[DFT (r2SCAN)] Pb-substituted Si3Ge (P-4m2, 4.17% of the Si sublattice, dopant concentration 1.5×10²¹ cm⁻³), ordered alloy, periodic neutral dopants, site beside 2 Si and 2 Ge, undoped r2SCAN lattice, site symmetry mm2, no SOC (remark: not checked against measurements; another form is close in energy, and other methods may prefer it): height of the conduction valley at 0.33 of the Γ-to-Z distance above the conduction band minimum in the pristine host = 0.189 eV, change on doping in the energy of the conduction valley at 0.33 of the way from Γ to Z relative to the band edge = -0.023 eV
[DFT (r2SCAN)] Si3Ge in the P-4m2 structure with 0.521% substitution of Si by Bi (1.9×10²⁰ cm⁻³), ordered alloy, periodic neutral dopants, site beside 2 Si and 2 Ge, undoped r2SCAN lattice, site symmetry mm2, no SOC (remark: not checked against measurements; another form is close in energy, and other methods may prefer it): height of the conduction valley at 0.33 of the Γ-to-Z distance above the conduction band minimum in the pristine host = 0.189 eV, change on doping in the energy of the conduction valley at 0.33 of the way from Γ to Z relative to the band edge = -0.016 eV